Computed values

According to r2SCAN, the Nb-Mo-Rh compound Nb4MoRh5 (Pmmm) has a states at the Fermi level of 0.81 per eV per atom.